DFT results

r2SCAN ΔSCF on r2SCAN+rVV10 geometries gives a C atom (bonded to 3 H and C; one of 2 alike) of intact adsorbed AlMe2(OiPr) on adsorbate-free Al(111) (coverage 0.91 per nm²) (remark: not checked against measurements) an initial-state part of the C 1s shift (relative to C bonded to 3 H and C in gaseous AlMe2(OiPr), after adding the adsorbate-free surface's work function) of 0.79 eV.
r2SCAN ΔSCF on r2SCAN+rVV10 geometries predicts that a C atom (bonded to 3 H and N; one of 6 alike) of intact adsorbed SiH(NMe2)3 on adsorbate-free cubic-phase TaN(100) with structural distortion (coverage 0.65 per nm²) (remark: not checked against measurements; the thin slab distorts; the surface is metastable, as it has a lower form; the slab is probably too thin, so it may be 0.4 eV off) has an initial-state part of the C 1s shift (relative to C bonded to 3 H and N in gaseous SiH(NMe2)3, after adding the adsorbate-free surface's work function) of 0.73 eV.
r2SCAN ΔSCF on r2SCAN+rVV10 geometries gives a C atom (in C4F4; bonded to 2 C, and to Hf of the surface) of reacted hexafluorobutadiene (split into C4F4 (on Hf and O) and 2 × F (on Hf)) on bare (001) surface of monoclinic HfO2 (coverage 0.95 per nm²) (remark: not checked against measurements; the surface is metastable, as it has a lower form; other products may be lower) an initial-state part of the C 1s shift (relative to C bonded to 2 C and F in gaseous C4F6) of -1.93 eV.
r2SCAN ΔSCF on r2SCAN+rVV10 geometries gives a C atom (in C4FeO4; bonded to O and Fe; one of 4 alike) of the adsorbed product of the step Fe(CO)5 → Fe(CO)4* + CO on SiO2(101) (α-cristobalite, single SiOH: 4.9 nm⁻²) (coverage 0.61 per nm²) (remark: not checked against measurements; the product may have lower forms) an initial-state part of the C 1s shift (relative to C bonded to O and Fe in gaseous Fe(CO)5, a mean over 5 such atoms) of -0.69 eV.